Task: estimate the rev-vdW-DF2 result for CH2C(C)CH2 on Al/Cu-terminated η2-CuAl(001) (axis setting b < c < a).
Answer: smallest bond length between C of the adsorbate and Al of the surface 1.92 angstrom, smallest bond length between C of the adsorbate and Cu of the surface 1.96 angstrom, longest C–C bond in the adsorbed species 1.48 angstrom and C-H bond length of the adsorbed species 1.10 angstrom

Task: estimate the rev-vdW-DF2 result for surface-bound CHCHNH2 on aluminum-terminated NiAl(100).
Answer: smallest bond length between C of the adsorbate and Al of the surface 2.01 angstrom, smallest bond length between N of the adsorbate and Al of the surface 2.00 angstrom, longest C-H bond length in the adsorbate 1.11 angstrom, intra-adsorbate C–C bond length 1.53 angstrom, C-N bond length of the adsorbed species 1.53 angstrom and N-H bond length of the adsorbed species 1.03 angstrom

Task: estimate the rev-vdW-DF2 result for cyclo[C(CH3)CH2CH2CH2CH] adsorbed on Al-terminated D023-ZrAl3(110).
Answer: smallest bond length between C of the adsorbate and Al of the surface 2.02 angstrom and longest C–C bond in the adsorbed species 1.56 angstrom

Task: estimate the rev-vdW-DF2 result for surface-bound CH2CHNH2 on aluminum-terminated Ni2Al3(10-11).
Answer: smallest bond length between C of the adsorbate and Al of the surface 2.05 angstrom, smallest bond length between N of the adsorbate and Al of the surface 2.05 angstrom, longest C-H bond length in the adsorbate 1.11 angstrom, intra-adsorbate C–C bond length 1.54 angstrom, C-N bond length of the adsorbed species 1.53 angstrom and N-H bond length of the adsorbed species 1.03 angstrom